{"compound": "Si(111), with one OH on each top Si atom", "system": "recoil ejection of Si(OH) from the surface, kick along the outward normal to the group Si(OH) as a whole, which has 3 Si-Si bonds to the surface and whose Si lies 2.15 Å below the highest atom, 1.15 nm² cell at 0 K", "method": "r2SCAN", "remark": "Bader's method divides the host's own bonds unreliably", "Bader charge of the kicked Si (before the kick) [e]": 0.83, "mean Bader charge of the Si bonded to it (before the kick) [e]": -0.01}